First-principles data

According to BEEF-vdW, lithium substituting for magnesium (12-fold site) in Mg2Rh (P-62m) (1 in 18) has an average DOS within approximately ±0.4 eV of the Fermi level of 0.354 states/eV per atom.